{"compound": "bare W(110)", "system": "reaction Mo(NtBu)2(NMe2)2 → Mo(NtBu)2(NMe2)* + NMe2* (Mo(NtBu)2(NMe2)2 = bis(tert-butylimido)bis(dimethylamido)molybdenum) at a full inhibitor layer of trimethoxy(propyl)silane (bound by Si(nPr)(OMe)3 → SiC5H13O2* + CH2O* + ½ H2; 2.0 per nm²), less one molecule per cell,, 1.48 nm² cell, gas at 10 Pa", "method": "transition-state theory on optB88-vdW//r²SCAN+rVV10", "remark": "not checked against measurements; a higher saddle may lie on the way; an unconfirmed saddle; the reference layer relaxed to a lower form; with estimated vibrations", "Arrhenius activation energy of the reaction from the adsorbed state at 250 °C [eV]": 0.56, "base-10 logarithm of the unimolecular rate constant from the adsorbed state in s⁻¹ at 250 °C": 7.7, "log10(k_−1/s⁻¹) for the reverse step at 250 °C": 8.8, "base-10 logarithm of the per-site forward rate in s⁻¹ at 250 °C, assuming no reverse reaction": 4.0}
{"compound": "amorphous TiO2 film surface with an areal OH density of 4.1/nm²", "system": "reaction O-H* + HfCl4 → O-HfCl3* + HCl at a full inhibitor layer of (dimethylamino)trimethylsilane (bound by SiMe3(NMe2) + H* → SiC3H9* + C2H7N; 3.4 per nm²), less one molecule per cell,, surface cell area 1.46 nm², p = 10 Pa", "method": "transition-state theory on rev-vdW-DF2//r²SCAN+rVV10", "remark": "not checked against measurements; one patch of a glass that a learned potential made; with estimated vibrations", "Arrhenius activation energy of the reaction from the adsorbed state at 250 °C [eV]": 0.79, "base-10 logarithm of the unimolecular rate constant from the adsorbed state in s⁻¹ at 250 °C": 5.5, "log10(k_−1/s⁻¹) for the reverse step at 250 °C": 10.0, "log10 γ (γ = reaction probability per collision) at 250 °C": -0.3}
{"compound": "clean Ru(0001)", "system": "reaction TiBr4 → TiBr3* + Br*, surface cell area 1.01 nm², p = 10 Pa", "method": "transition-state theory on r²SCAN+rVV10", "remark": "this method missed its lab check on sticking probabilities; a higher saddle may lie on the way; other bonds change too; the adsorbed molecule has a nearly broken bond", "Arrhenius activation energy of the reaction from the adsorbed state at 250 °C [eV]": 0.11, "log₁₀ of the Arrhenius prefactor for the surface reaction starting from the adsorbed state, in s⁻¹, at 250 °C": 12.6, "base-10 logarithm of the unimolecular rate constant from the adsorbed state in s⁻¹ at 250 °C": 11.5, "base-10 logarithm of the per-site forward rate in s⁻¹ at 250 °C, assuming no reverse reaction": 4.1}
{"compound": "clean Cu(111)", "system": "reaction [C4H9S]* + HfI4 → I* + [C4H9S]HfI3 at a full inhibitor layer of butanethiol (bound by BuSH → C4H9S* + ½ H2; 6.1 per nm²), less one molecule per cell,, surface cell area 1.48 nm², p = 10 Pa", "method": "transition-state theory on r²SCAN+rVV10", "remark": "not checked against measurements; from a constrained structure, not a true saddle; with estimated vibrations", "Arrhenius activation energy of the reaction from the adsorbed state at 250 °C [eV]": 1.40, "log₁₀ of the Arrhenius prefactor for the surface reaction starting from the adsorbed state, in s⁻¹, at 250 °C": 13.8, "base-10 logarithm of the unimolecular rate constant from the adsorbed state in s⁻¹ at 250 °C": 0.3, "log10 γ (γ = reaction probability per collision) at 250 °C": -12.3}
{"compound": "a-Si3N4 slab terminated by NH2 (4.3 nm⁻²) and NH (4.3 nm⁻²)", "system": "reaction [C2H4S2]H* + HfCl4 → [C2H4S2]HfCl3* + HCl at a full inhibitor layer of 1,2-ethanedithiol (bound by ethanedithiol + NH2* → C2H5S2* + NH3; 3.4 per nm²), surface cell area 1.16 nm², p = 10 Pa", "method": "transition-state theory on optB88-vdW//r²SCAN+rVV10", "remark": "not checked against measurements; its edge-sharing tetrahedra may be unusually reactive; one patch of a glass that a learned potential made; the reference layer relaxed to a lower form; the slab has a lower form; with estimated vibrations", "Arrhenius activation energy of the reaction from the adsorbed state at 250 °C [eV]": 1.05, "base-10 logarithm of the unimolecular rate constant from the adsorbed state in s⁻¹ at 250 °C": 3.0, "log10(k_−1/s⁻¹) for the reverse step at 250 °C": 12.4, "log10 γ (γ = reaction probability per collision) at 250 °C": -3.1}
{"compound": "amorphous SiO2 with 4.1 OH per nm²", "system": "reaction O-H* + Ru(cymene)(chd) → O-Ru(cymene)(chd·H)* (Ru(cymene)(chd) = (1,3-cyclohexadiene)(p-cymene)ruthenium) at a full inhibitor layer of (dimethylamino)trimethylsilane (bound by SiMe3(NMe2) + H* → SiC3H9* + C2H7N; 2.8 per nm²), less one molecule per cell,, 1.45 nm² cell, gas at 10 Pa", "method": "transition-state theory on r²SCAN+rVV10", "remark": "not checked against measurements; an unconfirmed saddle; one patch of a glass that a learned potential made; the slab has a lower form; with estimated vibrations", "Arrhenius activation energy of the reaction from the adsorbed state at 250 °C [eV]": 1.25, "log₁₀ of the Arrhenius prefactor for the surface reaction starting from the adsorbed state, in s⁻¹, at 250 °C": 12.0, "base-10 logarithm of the unimolecular rate constant from the adsorbed state in s⁻¹ at 250 °C": -0.1, "log10(k_−1/s⁻¹) for the reverse step at 250 °C": 8.8, "base-10 logarithm of the per-site forward rate in s⁻¹ at 250 °C, assuming no reverse reaction": -7.3}
{"compound": "amorphous Al2O3 with 7.2 OH per nm²", "system": "reaction [C2H3O2]* + MoCp2H2 → H* + [C2H3O2]MoH(C5H5)2* (MoCp2H2 = bis(cyclopentadienyl)dihydridomolybdenum) at a full inhibitor layer of acetic acid (bound by AcOH + OH* → C2H3O2* + H2O; 5.4 per nm²), 1.11 nm² cell, gas at 10 Pa", "method": "transition-state theory on optB88-vdW//r²SCAN+rVV10", "remark": "not checked against measurements; a higher saddle may lie on the way; an unconfirmed saddle; one patch of a glass that a learned potential made; other bonds change too; the reference layer relaxed to a lower form; the slab has a lower form; with estimated vibrations", "Arrhenius activation energy of the reaction from the adsorbed state at 250 °C [eV]": 3.20, "base-10 logarithm of the unimolecular rate constant from the adsorbed state in s⁻¹ at 250 °C": -18.5, "log10(k_−1/s⁻¹) for the reverse step at 250 °C": -0.6, "base-10 logarithm of the per-site forward rate in s⁻¹ at 250 °C, assuming no reverse reaction": -24.9}
{"compound": "Cu2O(100) with 5.6 bridging OH per nm² (a model of copper's native oxide)", "system": "reaction O-H* + Mo(MeCp)(CO)2(NO) → O-Mo(CO)2(NO)* + MeCpH (Mo(MeCp)(CO)2(NO) = dicarbonyl(methylcyclopentadienyl)(nitrosyl)molybdenum), 1.43 nm² cell, gas at 10 Pa", "method": "transition-state theory on optB88-vdW//r²SCAN+rVV10", "remark": "r2SCAN+rVV10 missed its lab check on sticking probabilities", "Arrhenius activation energy of the reaction from the adsorbed state at 250 °C [eV]": 1.13, "base-10 logarithm of the unimolecular rate constant from the adsorbed state in s⁻¹ at 250 °C": 1.4, "log10(k_−1/s⁻¹) for the reverse step at 250 °C": 9.5, "log10 γ (γ = reaction probability per collision) at 250 °C": -8.5}
{"compound": "clean Mo(110)", "system": "reaction MoCl5 → MoCl4* + Cl* at a full inhibitor layer of diethyl disulfide (bound by Et2S2 → 2 C2H5S*; 2.6 per nm²), less one molecule per cell,, surface cell area 1.54 nm², p = 10 Pa", "method": "transition-state theory on rev-vdW-DF2//r²SCAN+rVV10", "remark": "not checked against measurements; an unconfirmed saddle; the inhibitors move aside, over an unknown barrier; with estimated vibrations", "Arrhenius activation energy of the reaction from the adsorbed state at 400 °C [eV]": 0.13, "base-10 logarithm of the unimolecular rate constant from the adsorbed state in s⁻¹ at 400 °C": 12.3, "log10(k_−1/s⁻¹) for the reverse step at 400 °C": 11.4, "base-10 logarithm of the per-site forward rate in s⁻¹ at 400 °C, assuming no reverse reaction": 4.1}
{"compound": "O-terminated TiN(111) with 1 ML O on the sites of the next N layer and H on 1/3 of the O atoms", "system": "reaction O-H* + Ru(EtCp)(NC4H4) → O-Ru(EtCp)* + pyrrole (Ru(EtCp)(NC4H4) = (ethylcyclopentadienyl)(pyrrolyl)ruthenium), surface cell area 0.93 nm², p = 10 Pa", "method": "transition-state theory on r²SCAN+rVV10", "remark": "this method missed its lab check on sticking probabilities; a higher saddle may lie on the way; an unconfirmed saddle", "Arrhenius activation energy of the reaction from the adsorbed state at 250 °C [eV]": 1.61, "log₁₀ of the Arrhenius prefactor for the surface reaction starting from the adsorbed state, in s⁻¹, at 250 °C": 13.6, "base-10 logarithm of the unimolecular rate constant from the adsorbed state in s⁻¹ at 250 °C": -1.9, "log10 γ (γ = reaction probability per collision) at 250 °C": -8.3}
{"compound": "4H-SiC(0001) surface with one OH group bonded to each topmost Si", "system": "reaction O-H* + SiMe3(NMe2) → O-SiMe3* + HNMe2 (SiMe3(NMe2) = (dimethylamino)trimethylsilane), surface cell area 0.98 nm², p = 10 Pa", "method": "transition-state theory on rev-vdW-DF2//r²SCAN+rVV10", "remark": "this method missed its lab check on sticking probabilities; a higher saddle may lie on the way; on the hexagonally stacked one of this polytype's two terraces", "Arrhenius activation energy of the reaction from the adsorbed state at 250 °C [eV]": 1.72, "base-10 logarithm of the unimolecular rate constant from the adsorbed state in s⁻¹ at 250 °C": -7.9, "log10(k_−1/s⁻¹) for the reverse step at 250 °C": -7.6, "log10 γ (γ = reaction probability per collision) at 250 °C": -21.5}
{"compound": "amorphous Ta2O5 film surface with an areal OH density of 4.7/nm²", "system": "reaction C6H6N* + H2O → aniline + OH* at a full inhibitor layer of aniline (bound by aniline + OH* → C6H6N* + H2O; 3.9 per nm²), surface cell area 1.27 nm², p = 10 Pa", "method": "transition-state theory on HSE06-D3(BJ)//r²SCAN+rVV10", "remark": "r2SCAN+rVV10 missed its lab check on layers' densities and losses; one patch of a glass that a learned potential made; the slab has a lower form", "Arrhenius activation energy of the reaction from the adsorbed state at 250 °C [eV]": 0.48, "base-10 logarithm of the unimolecular rate constant from the adsorbed state in s⁻¹ at 250 °C": 7.6, "log10(k_−1/s⁻¹) for the reverse step at 250 °C": 4.1, "E_a,des of the gaseous product at 250 °C (Arrhenius) [eV]": 1.33, "common logarithm of k_des in s⁻¹ for the volatile product at 250 °C": 5.4, "log10 γ (γ = reaction probability per collision) at 250 °C": -2.0}
{"compound": "amorphous HfO2 film surface with an areal OH density of 6.7/nm²", "system": "reaction toluidine → toluidine* (which only swaps a proton with the surface; toluidine = p-toluidine), surface cell area 1.19 nm², p = 10 Pa", "method": "transition-state theory on ωB97M-V//r²SCAN+rVV10", "remark": "r2SCAN+rVV10 missed its lab check on sticking probabilities; one patch of a glass that a learned potential made; the step only swaps a proton, and leaves the molecule whole", "Arrhenius activation energy of the reaction from the adsorbed state at 250 °C [eV]": 1.23, "base-10 logarithm of the unimolecular rate constant from the adsorbed state in s⁻¹ at 250 °C": 1.3, "base-10 logarithm of the per-site forward rate in s⁻¹ at 250 °C, assuming no reverse reaction": 1.1}